Compound & Case & Theory & Remark & Zr 3d5/2 core-level shift with respect to the substrate line [eV] & Initial-state part of BE(Zr 3d5/2) − BE(substrate Zr 3d5/2) [eV] & Final-state component of the Zr 3d5/2 CLS (referenced to the substrate line) [eV] \\
\hline
hydroxylated monoclinic ZrO2(-111), with 4.5 bridging OH per nm² & Zr atom (in C6H18N3O3Zr; bonded to 3 N, and to 2 O of the surface) of the adsorbed product of the step O-Zr(NMe2)3* + O3 → O-Zr(NMe2)2(NMeCH2-OOOH)* (earlier: Zr(NMe2)4 binds at O-H and loses NMe2 as HNMe2), coverage 0.75 per nm² & r²SCAN ΔSCF on r²SCAN+rVV10 geometries & its lab check passed, but had no case like this; the product may have lower forms; less sure for a transition metal in a compound & -0.69 & -0.68 & -0.01 \\